{"compound": "gas-phase dissociative ionization e⁻ + SeMe(NHtBu) → Se(NHtBu) + CH3⁺ + 2 e⁻", "method": "PBE0-D3(BJ)//ωB97X-D3(BJ)", "remark": "not checked against measurements", "thermochemical threshold E_th(0 K) [eV]": 12.21}
{"compound": "aqueous species Cr(H2PO4)2(H2O)4⁺", "system": "octahedral, quartet, ligand bound by 2 phosphoryl O, protonated at phosphoryl O ×4; ligand, in any protonation state: phosphate", "method": "B3LYP-D4/C-PCM with no outer waters", "minimum bond length between Cr and the ligand's phosphoryl O [Å]": 1.934, "longest bond from Cr to a ligand phosphoryl O [Å]": 1.945, "shortest Cr–O(water) distance [Å]": 2.020, "greatest chromium–oxygen bond length to an aqua ligand [Å]": 2.030}
{"compound": "amorphous InGaZnO4 with 6.9 OH/nm²", "system": "band of the In-O stretch of O bonded to Ga, In and Sn (mixed with the Sn-O stretch of O bonded to Ga, In and Sn; one mode per cell) at the reacting site before the step O-SnMe3* + H2O → O-SnMe2(OH)* + CH4 (earlier: SnMe4 binds at O-H and loses Me as CH4), supercell cross-section 1.2 nm²", "method": "r2SCAN+rVV10", "remark": "not checked against measurements; one small patch, and a learned potential made the glass", "IR band intensity per simulation cell (electric field along the surface normal) [km/mol]": 3.1}
{"compound": "In-Ga-Zn oxide (amorphous, 5:1:6 metal atomic ratio)", "system": "O atom (bonded to 2 In and 1 Zn; 3.51 Å from the defect) at an O vacancy (charge 0; the missing O was bonded to 4 Zn; nearest metals Zn at 1.5 Å, Zn at 1.6 Å, Zn at 1.7 Å, Zn at 2.9 Å and Zn at 3.2 Å)", "method": "DFT (r2SCAN)", "remark": "such values missed their lab check; a learned potential made the glass; the sign means little, as η is near 1", "nuclear quadrupole coupling constant C_Q of ¹⁷O [MHz]": 4.76, "η_Q": 0.95}
{"compound": "Ge(111) with a single hydrogen atom chemisorbed on each first-layer germanium atom", "system": "etch step (*Ge)Si(OH)3 + HF(g) + H2O(g) → *GeH + H2O(g) + SiF(OH)3(g) (HF breaking the last Si-Ge back bond, with H2O as the proton's relay), supercell cross-section 1.25 nm²", "method": "r2SCAN+rVV10", "remark": "not checked against measurements", "total binding energy of the two coadsorbed reactants relative to the free molecules and surface (negative if bound) [eV]": -1.13, "ΔE_rxn with reactants and products at infinite separation [eV]": -1.15, "E(adsorbed products) − E(separated reactants) [eV]": -1.84, "E(both gaseous products desorbed) − E(both adsorbed) [eV]": 0.69}
{"compound": "gaseous Zr(OiPr)2", "system": "name: diisopropoxozirconium", "method": "binary-encounter-Bethe (BEB) theory on G0W0 levels//ωB97X-D3(BJ)", "remark": "not checked against measurements; a ground state's spin is unsure; spin-contaminated", "⟨σ_ion v⟩ for Maxwellian electrons at kT_e = 2 eV [m³/s]": 3.1e-15, "⟨σ_ion v⟩ for Maxwellian electrons at kT_e = 3 eV [m³/s]": 1.3e-14, "⟨σ_ion v⟩ for Maxwellian electrons at kT_e = 5 eV [m³/s]": 5.4e-14, "⟨σ_ion v⟩ for Maxwellian electrons at kT_e = 10 eV [m³/s]": 2.2e-13}
{"compound": "h-BN", "space_group": "P63/mmc, no. 194", "system": "carbon–magnesium defect pair (C_B–Mg_B), at the measured lattice, charge +1, spin 1/2, about C1 symmetry, nucleus: N with 2 B at 1.40 to 1.41 Å and 1 Mg at 1.94 Å, 2.66 Å from the atom with the most spin", "method": "DD-PBE0 on HSE06 geometries", "a_iso(¹⁴N) [MHz]": 39.9, "¹⁴N dipolar HFCC A_dip (A∥ = A_iso + 2A_dip) [MHz]": 13.4, "¹⁴N NQCC [MHz]": -1.29, "net unpaired spin inside the atomic Voronoi polyhedron [electrons]": 0.251}
{"compound": "the aqueous cleavage of the Si-Si bond of SiH2(SiH3)-SiH3 (a cluster model of silicon) by HF", "system": "6 further explicit waters, etchant at 1 mol/L, an alternative to the lowest path found, direct path with no adduct", "method": "ωB97M-V/SMD//B3LYP-D4", "remark": "this method missed its lab check", "activation free energy at 25 °C (largest rise from the reactants or any earlier minimum) [kJ mol⁻¹]": 108.7}